Simulation summary

With r²SCAN, we obtain for Pt2VAl (P4/mmm) a (ρλ)_max (worst transport axis) of 27.7 ×10⁻¹⁶ Ω m².

With r²SCAN, we obtain for LaPaPt2Ge2 (P-3m1) a formation energy of -1.1 eV atom⁻¹.

Calculations on NbRhP (Pnma) with r²SCAN yield a Nb 4d electron count per atom (filled states) of 4.3, a DOS-weighted average of E − EF over occupied Nb 4d states of -3.20 eV, a Rh 4d electron count per atom (filled states) of 8.2, a DOS-weighted average of E − EF over occupied Rh 4d states of -3.81 eV, a P 3p electron count per atom (filled states) of 3.5 and a DOS-weighted average of E − EF over occupied P 3p states of -5.76 eV.

With r²SCAN, we obtain for Yb2CuGe4O12 (P-1) a me* at 8° from b of 50 m0.

Calculations on MgScInCl6 (P-31c) with r2SCAN+rVV10 yield an electron DOS mass mde of 6.8 m0, an effective density of states in the conduction band at 300 K of 4.4e+20 cm^-3, an energy separation between the two lowest conduction bands of 0.00 eV, an effective mass (holes) of 0.85 m0, a mdh* of 0.84 m0 and an effective density of states in the valence band at 300 K of 1.9e+19 cm^-3.

Calculations on CaBi3O4Br3 (I4mm) with r2SCAN+rVV10 yield a mean atomic volume of 20 Å^3/atom.

With r²SCAN, we obtain for Pt5Ga (Cmmm) an imaginary part of the interband dielectric function at 3 eV of 13 and an imaginary part of the interband dielectric function at 5 eV of 6.0.

With r2SCAN+rVV10, we obtain for GaGe2Bi (I-42d) an electronic density of states N(EF) with SO coupling of 0.09 per eV per atom.